Computed values

## YAG (Y3Al5O12) in Ia-3d, Sc on Y's site
r²SCAN results
no. of unpaired electrons for defect charge +1: 1
no. of unpaired electrons for defect charge 0: 0.0
no. of unpaired electrons for defect charge -1: 1
m_loc(Sc), q = -1, PAW-sphere projection: 0.51 μ_B

## tetragonal AlInP2 in P-4m2, platinum dopant on an aluminum site
r²SCAN results
remark: the spin is unsure
no. of unpaired electrons for defect charge +2: 1
no. of unpaired electrons for defect charge 0: 1
no. of unpaired electrons for defect charge -2: 1
m_loc(Pt), q = +2, PAW-sphere projection: 0.20 μ_B
m_loc(Pt), q = 0, PAW-sphere projection: 0.28 μ_B
m_loc(Pt), q = -2, PAW-sphere projection: 0.33 μ_B